We ran r²SCAN on an In atom (with a share of the trapped electrons; neighbours O at 2.10, 2.13, 2.21 and 2.22 Å; nearest metal Zn at 3.00 Å; 1.62 Å from the defect) at an O vacancy (charge 0; the missing O was bonded to 2 In and 2 Zn; nearest metals In at 1.6 Å, In at 1.8 Å, Zn at 2.3 Å, Zn at 2.5 Å and Zn at 3.2 Å) in amorphous indium gallium zinc oxide with an atomic ratio of In:Ga:Zn = 3:1:1 (remark: a learned potential made the glass; includes a lasting rearrangement of the glass) and found that its excess s-electron population in the atomic sphere over that of the same atom in the absence of the defect is 0.10.